Calculated properties

Compound & Space group & Case & Method & Remark & Result & measured \\
\hline
cubic Sr$_{2}$NiWO$_{6}$ & - & - & LDA+U & - & net moment 0.2 μB per atom & - \\
Hg4 S2 Se1 Te1 & Cm & - & r2SCAN & - & density 7.628 g/cm³; mean distance to the nearest neighbour 2.619 Å; lattice constant a 16.09 Å; lattice constant b 4.354 Å; lattice constant c 7.530 Å; β of the conventional cell 117.6 ° & - \\
Ba$_{2}$TiTaO$_{6}$ & P4/mmm & - & PBEsol & - & density of states within about 0.2 eV of the Fermi level 0.214 states/eV per atom & - \\
MgCdZn2Se4 & Cm & - & PBE+D3(BJ) & - & volume 25 Å³ per atom & - \\
columbite TiO$_{2}$ & - & - & PBE & - & hole mass (harmonic mean over directions) 1.512 m_e & TiO2 (anatase, I41/amd): hole mass = 0.8 m_e \\
Mn$_{2}$PtNiSb$_{2}$ & P$\bar{6}$2m & - & PBEsol & - & volume 17 Å³ per atom & - \\
Ni3O4 & Fd-3m & +3% biaxial strain in the (001) plane & PBEsol & - & lowest optical phonon at the zone centre (negative if imaginary) 156.6 cm⁻¹ & - \\
InAlBi2 & P3m1 & - & PBE & - & shear modulus (Hill average) 16.64 GPa; Young's modulus (Hill average) 42.96 GPa; elastic constant C11 57.55 GPa; elastic constant C12 25.82 GPa; elastic constant C13 17.75 GPa; elastic constant C33 69.75 GPa & - \\
HfTa$_{2}$Nb$_{4}$N$_{7}$ & Cm & - & PBE & - & volume 11 Å³ per atom & - \\
Sc2In2AlN5 & Imm2 & - & PBEsol & - & energy of formation -0.9 eV per atom & - \\
RuCo3 & Cmc21 & - & SevenNet-0 (machine-learned potential) & - & energy of formation 0.1 eV per atom & - \\
W3MoS3Se5 & P3m1 & -2.4% biaxial strain in the (0001) plane & GFN1-xTB (tight binding) & doubtful & hole mass (harmonic mean over directions) 2.143 m_e & - \\